First-principles data

When AgCuAl (P3m1) is calculated with PBEsol, the ΘD (elastic) is 311.7 K.

When TiNiCuGa (P4mm) is calculated with MACE-MPA-0 (machine-learned potential), the mean atomic volume is 13.5 Å³/atom.

We ran PBEsol on Pt2PdNiSi4 (Pm) (under +3.6% shear between [100] and [010]) and found that its electronic DOS in a window of about ±0.2 eV centered on the Fermi energy is 0.262 states/eV per atom, its total energy per atom referenced to zero strain is 4.600 meV per atom and its shear stress is 2.940 GPa.

We ran r2SCAN on HfZr3Se8 (R-3m) and found that its electronic DOS in a window of about ±0.4 eV centered on the Fermi energy is 0.295 states/eV per atom.

We ran PBE on Tl2SnPbI6 (P4/mmm) and found that its calculated band gap is 0.50 eV.

When SnMgGe2N4 (Cm) is calculated with PET-MAD-S 1.6+D3(BJ) (machine-learned potential), the mean atomic volume is 13.2 Å³/atom.

When Al2PAs (Cm) is calculated with r2SCAN, the minimum nearest-neighbour distance for Al is 2.375 Å.

When La2CrO6 (I-42m) (ε_biax = -0.5% in the (001) plane) is calculated with WC, the total energy per atom referenced to zero strain is 0.306 meV per atom and the average in-plane normal stress (+ tensile, − compressive) is -0.628 GPa.